[r2SCAN] HfO2:Ce (12.5 cat%) in the monoclinic P21/c phase, zero stress, one Hf28Ce4O64 special quasirandom structure (SQS) (remark: not checked against measurements): total energy difference with respect to the polar Pca2_1 polymorph = -31.9 meV per formula unit
[PBE0-D3(BJ)/SMD//B3LYP-D4] reaction in water in which HO2⁻ oxidizes the Si–Ge bond of Si(OSiH3)(GeH3)2-GeH3 (a molecular model of SiGe underneath its native oxide), explicit solvation by 3 extra waters, 1 molar etchant, oxidation in more than one elementary step (remark: this method missed its lab check; the change with temperature is unreliable; rough, as its top isn't a saddle; ωB97M-V's barriers for Ge and SiGe are far above those from measured etch rates): log10 of the per-bond transition state theory rate in s⁻¹ at 80 °C in 1 M etchant = 7.1